First-principles data

Task: estimate the PET-MAD-S 1.6 (machine-learned potential) result for intermetallic AuCuIn4 (100) (#97) (13.6 Å thick).
Answer: surface energy 0.59 J/m²

Task: estimate the PBE result for the (001) surface of Sc2AlN3 (Immm) (18.3 Å film).
Answer: surface energy 2.58 J/m²

Task: estimate the LDA result for Mg6SiSn2 (001) (#71) (7.0 Å thick) (remark: doubtful: it includes the strain energy of another functional's geometry).
Answer: surface energy 0.79 J/m²

Task: estimate the PBEsol result for the (001) surface plane of manganese zinc sulfide Mn2ZnS3 (#71) (10.7 Å thick) (remark: not the ground state).
Answer: surface energy 0.77 J/m²

Task: estimate the PBE result for HgGeSb2 (11-20) (#160) (9.0 Å thick) (remark: doubtful: it includes the strain energy of another functional's geometry).
Answer: surface energy 0.22 J/m²

Task: estimate the optB88-vdW result for wurtzite CdTe (11-20) (6.9 Å thick).
Answer: surface energy 0.32 J/m²

Q: What does LDA (VWN) give for the (0001) surface of Li5Sn2 (R-3m) (19.8 Å film) (remark: doubtful: it includes the strain energy of another functional's geometry)?
A: The surface energy is 0.90 J/m².

Q: What does rev-vdW-DF2 give for the (10-10) surface of WN (P63mc) (5.1 Å film) (remark: doubtful: it includes the strain energy of another functional's geometry)?
A: The surface energy is 1.51 J/m².

Q: What does PBE give for the (0001) surface of trigonal Te (P3121) (6.0 Å film) (remark: doubtful: it includes the strain energy of another functional's geometry)?
A: The surface energy is 0.11 J/m².

Task: estimate the RPBE result for β-Sn (110) (12.4 Å thick) (remark: doubtful: it includes the strain energy of another functional's geometry).
Answer: surface energy 0.34 J/m²
Experiment gives Sn (I41/amd) a mean surface energy of 0.685 J/m² (solid-vapour, at the melting point).

Q: What does SevenNet-0 (machine-learned potential) give for TiMoGe2Si2 (110) (#22) (8.4 Å thick)?
A: The surface energy is 1.18 J/m².

Q: What does PBE give for HgZn2SeTe2 (100) (#44) (8.6 Å thick) (remark: doubtful: it includes the strain energy of another functional's geometry)?
A: The surface energy is 0.22 J/m².

Q: What does SevenNet-l3i5 (machine-learned potential) give for the (010) surface plane of strontium vanadium nitride SrVN2 (#14) (11.0 Å thick)?
A: The surface energy is 0.90 J/m².

Task: estimate the PBEsol result for rock-salt TlBr (110) (13.9 Å thick).
Answer: surface energy 0.16 J/m²

Q: What does vdW-DF-cx give for the (0001) surface of Cu3Sn (P63/mmc) (4.2 Å film) (remark: doubtful: it includes the strain energy of another functional's geometry)?
A: The surface energy is 1.26 J/m².

Q: What does revPBE+D3(BJ) give for the (0001) surface of beta-Si3N4 (P63/m) (4.4 Å film) (remark: doubtful: it includes the strain energy of another functional's geometry)?
A: The surface energy is 3.33 J/m².
Experimentally, Si3N4 (phase not stated) has a mean surface energy of 1.8 J/m² (powder, clean, not oxidised).

Q: What does PBE give for Cu3Au-type PdAu3 (111) (7.1 Å thick) (remark: doubtful: the reference from which the result counts may be unsound)?
A: The surface energy is 0.85 J/m².

Q: What does PBE give for the (100) surface of Sr2ZrTiO6 (I4/m) (5.7 Å film)?
A: The surface energy is 0.84 J/m².

Q: What does PBEsol give for Nb4CN2 (100) (#119) (10.9 Å thick)?
A: The surface energy is 1.84 J/m².

Q: What does PBE give for rock-salt SnSe (110) (#225) (19.2 Å thick) (remark: doubtful: it includes the strain energy of another functional's geometry)?
A: The surface energy is 0.29 J/m².

Q: What does LDA give for the (110) surface of Ti2AgZn (P4/mmm) (6.0 Å film) (remark: doubtful: it includes the strain energy of another functional's geometry)?
A: The surface energy is 1.91 J/m².

Task: estimate the LDA result for the (110) surface plane of magnesium oxide MgO (#216) (9.6 Å thick).
Answer: surface energy 1.60 J/m²
In the lab, MgO (Fm-3m) shows a mean surface energy of 1 J/m² (298 K, in vacuum or inert gas).

Task: estimate the r2SCAN result for Cd5S3SeTe (11-20) (#160) (8.5 Å thick).
Answer: surface energy 0.33 J/m²

Task: estimate the PET-OMat-S (machine-learned potential) result for the (11-20) surface plane of rubidium lanthanum oxide RbLaO2 (#166) (3.8 Å thick).
Answer: surface energy 0.52 J/m²